Calculated properties

| Formula | Symmetry | Case | Functional | Remark | Result |
|---|---|---|---|---|---|
| tetragonal niobium trialuminide | No. 139 | substitutional iridium impurity at the niobium site (IrNb), rich limits set by the pure elements or spontaneous vacancies, ignoring other compounds | DFT (r2SCAN) | not checked against measurements | dissolution energy of Ir from bulk Ir (Nb-rich) 0.62 eV; dissolution energy of Ir from bulk Ir (Al-rich) -1.30 eV |
| amorphous phase of In-Ga-Zn-O with 1:3:6 cation stoichiometry | - | O atom (bonded to 2 Ga and 2 Zn; to 1 Ga and 2 Zn without the defect; 2.64 Å from the defect) at interstitial H (charge -1; as H on metal; nearest metals Zn at 1.6 Å, Zn at 1.8 Å, Ga at 2.5 Å, Zn at 3.1 Å and Zn at 3.3 Å) | HSE06 on r2SCAN geometries | such values missed their lab check; a learned potential made the glass; usually not the lowest form at this charge | ¹⁷O QCC (C_Q) -2.36 MHz |
| alpha-quartz germania | - | substitutional magnesium impurity at the germanium site (MgGe), charge +2, spin 2, about C1 symmetry, nucleus: Ge with 4 O at 1.72 to 1.82 Å, 4.24 Å from the atom with the most spin | r2SCAN on HSE06 geometries | a lower, rearranged state exists; the ground state is unsure | C_Q(⁷³Ge) -34.6 MHz; site spin magnetisation (Voronoi-cell integration) -0.011 electrons |
| the reaction H2O* → OH* + H* on Mo(321) precovered with 3.0 (CH3)3CN per nm² | - | 1.67 nm² cell | harmonic transition-state theory on rev-vdW-DF2 | this method missed its lab check on clean surfaces' barriers; the layer has a lower arrangement that the search missed; counts from the reactant's rearranged layer; the top may be too high, as its layer is in a higher form than the reactant's; the search may have missed a lower arrangement of the layer | log10 of the site-normalized backward rate constant in s⁻¹ at unit coverages, 300 °C -4.3 |
| amorphous phase of In-Ga-Zn-O with 1:1:2 cation stoichiometry | - | O atom (bonded to 3 In and 1 Zn; 3.48 Å from the defect) at an O vacancy holding one H (charge -1; as H on metal; the missing O was bonded to 1 In, 1 Ga and 2 Zn; nearest metals In at 2.0 Å, Zn at 2.0 Å, Zn at 2.1 Å, Ga at 2.2 Å and Zn at 3.4 Å) | HSE06 on r2SCAN geometries | such values missed their lab check; a learned potential made the glass; metals trap two of the electrons, and in HSE06 such forms are almost never as stable as charge +1 | ¹⁷O QCC (C_Q) 1.29 MHz |
| gaseous Sn(Me-amd)2 | - | name: bis(N,N'-dimethylacetamidinato)tin | binary-encounter-Bethe (BEB) theory on G0W0 levels//ωB97X-D3(BJ) | not checked against measurements | electron-impact total ionization cross section (TICS) at 8 eV 0.365 Å²; electron-impact total ionization cross section (TICS) at 10 eV 1.86 Å²; electron-impact total ionization cross section (TICS) at 12 eV 3.82 Å²; electron-impact total ionization cross section (TICS) at 15 eV 7.59 Å²; electron-impact total ionization cross section (TICS) at 20 eV 15.7 Å²; electron-impact total ionization cross section (TICS) at 30 eV 27.1 Å² |
| cubic ruthenium monosilicide | No. 221 | in shear on (001) along [100], other stresses relaxed | DFT (r2SCAN) | past the first instability in r2SCAN | interatomic distance of the most elongated Ru-Si neighbor pair at 14% applied shear strain 2.660 Å; interatomic distance of the most elongated Ru-Si neighbor pair at 17.5% applied shear strain 2.700 Å; interatomic distance of the most elongated Ru-Si neighbor pair at 21% applied shear strain 2.741 Å; interatomic distance of the most elongated Ru-Si neighbor pair at 24.5% applied shear strain 2.785 Å; interatomic distance of the most elongated Ru-Si neighbor pair at 28% applied shear strain 2.829 Å; interatomic distance of the most elongated Ru-Si neighbor pair at 31.5% applied shear strain 2.875 Å |
| amorphous ternary oxide containing gallium and zinc in a mole ratio of 2 to 1 | - | O atom (bonded to 2 Ga and 1 Zn; 3.71 Å from the defect) at interstitial H (charge +1; as a hydroxyl; nearest metals Ga at 2.4 Å, Zn at 2.5 Å, Zn at 2.6 Å, Ga at 2.8 Å and Ga at 3.1 Å) | DFT (r2SCAN) | not checked against measurements; a learned potential made the glass; without the cell's charged background, about 0.2 eV higher per unit of positive charge; with the core hole its sign may differ | initial-state O 1s core-level binding energy shift relative to the O average in the defect-free film 0.25 eV; ΔE_B(O 1s, initial state) with respect to the same site in the defect-free cell 0.39 eV |
| second transition state for Ti–O bond cleavage in Ti(OH)F₂-OTi(OH)₃ (TiO₂ cluster model) by HCl in aqueous solution | - | 3 further explicit waters, etchant at 1 mol/L, its parts already together, a path on which the metal first binds the new group; at this point: Ti-O breaks | ωB97M-V/SMD//B3LYP-D4 | - | Wiberg bond index of the Ti–O bond to the leaving group 0.04; IAO atomic charge at the Ti centre 1.50 e; IAO charge q(O) of the leaving atom -0.77 e |
| monoclinic ZrO2 | P21/c | interstitial C, net spin 0 μB at charge +2 and 1 μB at charge +1 | HISS | one charge is never the lowest (negative U); the host also self-traps holes; such values missed their lab check | classical (Franck-Condon) emission energy for radiative hole capture at charge +1 2.51 eV; vertical photoionisation energy for hole release from charge state +2 5.67 eV |
| β-gallium(III) oxide | No. 12 | substitutional calcium impurity at the gallium site (CaGa), charge +1, spin 1, on the Ga site with 6 O at a mean 2.00 Å, about C1 symmetry, nucleus: Ga with 4 O at 1.81 to 1.88 Å, 4.99 Å from the atom with the most spin | PBEsol on HSE06 geometries | the isotropic part lacks core polarization | Fermi contact term for ⁶⁹Ga -23.6 MHz; anisotropic part (A∥ − a_iso)/2 of the ⁶⁹Ga hyperfine interaction -0.57 MHz |
| cubic aluminum arsenide | No. 216 | Be substituting for Al at the Al core of a 30° Shockley partial, Burgers vector 1/6⟨112⟩, line along ⟨110⟩, glide plane (111), core structure: glide set, with its core atoms paired along the line, one defect per 16.1 Å of line | HSE06 on r2SCAN geometries | not checked against measurements; includes the potential of a charged line, which depends on the cell | Fermi level above the bulk VBM at which the defect at the core changes between charge states +1 and -1 1.48 eV |